* θ-Al₂O₃, H at an interstitial site (Hᵢ), charge-state-specific ground-state geometry: DD-r²SCAN (remark: not checked against measurements) (+/-) defect level above the top of the valence band 5.55 eV, linear pressure coefficient of ε(+1/-1) − E_VBM 9 meV/GPa, pressure dependence of the (+1/-1) level depth below E_C, d(E_C − E_T)/dP 36 meV/GPa
* 2×1-reconstructed clean Si(001), reaction C2H4(g) → C2H4* (addition to dangling bonds; one C atom bonds to each site) at the two atoms of one dimer (bare Si and bare Si), lateral cell area of 2.36 nm²: r²SCAN+rVV10 bond length d_C–Si in the reaction product (shorter of two new bonds) 1.93 Å, bond length d_C–Si in the reaction product (longer of two new bonds) 1.94 Å